Simulation summary

formula  symmetry  system  theory  remark  defect formation enthalpy ΔH_f [eV]
TiMo3Ge7Si  Pm  neutral Ti-on-Mo antisite (TiMo) (site 3 of 3), 24 atoms per supercell, pure elements as reference  MS-B86bl  doubtful: it includes the strain energy of another functional's geometry  -0.21
Ti4TaC4  I4/m  neutral C interstitial, 36-atom cell, from the pure elements  r2SCAN meta-GGA  -  -2.56
LaPtAs  P63/mmc  neutral Pt-on-As antisite (PtAs), 36 atoms per supercell, pure elements as reference  r²SCAN+rVV10  -  1.42
Sn2Si5C  Pm  neutral Sn-on-Si antisite (site 4 of 5), 32-atom cell, from the pure elements  optB86b-vdW  doubtful: it includes the strain energy of another functional's geometry  -0.73
PbCdSn2Te4  P2/m  neutral Sn vacancy (site 1 of 2), 32-atom cell, from the pure elements  SevenNet-0 (machine-learned potential)  -  0.46
SrCuGe  P63/mmc  neutral Sr interstitial, 24-atom cell, from the pure elements  r²SCAN+SOC  doubtful  2.97
Hf3Zr4VN8  R-3m  neutral N vacancy defect (Va_{N}) (next to 3 Hf and 3 Zr), 32 atoms per supercell, pure elements as reference  MACE-MPA-0 (machine-learned potential)  -  3.29
MgHfPtZn  F-43m  neutral Hf-on-Mg antisite, 32-atom cell, from the pure elements  PET-OMat-S (machine-learned potential)  -  0.29
Ti4AgCu3Al4  Amm2  neutral Ti vacancy defect (VTi) (next to 2 Ag, 7 Al, 3 Cu and 4 Ti), 36 atoms per supercell, pure elements as reference  DFT (PBEsol)  -  2.63
Pt9CuSn2  P4/mmm  neutral O interstitial (O_{i}), 24 atoms per supercell, pure elements as reference  HSE06 hybrid DFT  doubtful: it includes the strain energy of another functional's geometry  1.92
KAuI4  P21/c  neutral K vacancy, 24-atom cell, from the pure elements  DFT (PBEsol)  -  3.65
Hf9TiIn2  P4/mmm  neutral H interstitial (H_{i}), 24 atoms per supercell, pure elements as reference  r²SCAN+SOC  doubtful: it includes the strain energy of another functional's geometry  -0.70
MgCd2Hg2Te5  Cm  neutral native Hg interstitial (Hg_{i}), 30 atoms per supercell, pure elements as reference  OFR2  doubtful: it includes the strain energy of another functional's geometry  0.99
Sc2MoCr  P4mm  neutral Mo vacancy defect (VMo), 32 atoms per supercell, pure elements as reference  DFT-LDA  doubtful: it includes the strain energy of another functional's geometry  2.99
BaIrRhB2  I-4m2  neutral native Ba interstitial (Ba_{i}), 25 atoms per supercell, pure elements as reference  DFT (PBEsol)  -  3.66
Ga2BP3  P3m1  neutral P vacancy defect (VP) (next to 3 B and 1 Ga), 24 atoms per supercell, pure elements as reference  PET-OMat-S+D3(BJ) (machine-learned potential)  -  2.87
Hf2Ta2C3N  Pmmm  neutral Ta vacancy defect (VTa), 32 atoms per supercell, pure elements as reference  HSE06 hybrid DFT  doubtful: it includes the strain energy of another functional's geometry  4.21
SnGe5Se3Te3  Cm  neutral Ge vacancy (site 1 of 5), 36-atom cell, from the pure elements  r2SCAN meta-GGA  -  0.49
L12 YPd3  Pm-3m  neutral Y vacancy defect (VY), Pd-rich case, periodic cell with 32 atoms  MACE-MPA-0 (machine-learned potential)  -  1.44
Ca2Ir2GeSi  P4mm  neutral H interstitial, 24-atom cell, from the pure elements  TM  doubtful: it includes the strain energy of another functional's geometry  -0.47
Sc4SbS3  P63/mmc  neutral Sc-on-Sb antisite (ScSb), 48 atoms per supercell, pure elements as reference  r²SCAN+D3(BJ)-ATM  doubtful  3.27
In3GaAs3Sb  Amm2  neutral Ga-on-In antisite (GaIn) (next to 4 As), 32 atoms per supercell, pure elements as reference  HSE06 hybrid DFT  doubtful: it includes the strain energy of another functional's geometry  0.07
SrCu7O12  Im-3  neutral O vacancy defect (VO), 40 atoms per supercell, pure elements as reference  HSE06 hybrid DFT  doubtful: it includes the strain energy of another functional's geometry  -0.18
ScHfZr2N4  P2/m  neutral C interstitial, 32-atom cell, from the pure elements  PET-OMAD-S (machine-learned potential)  -  4.78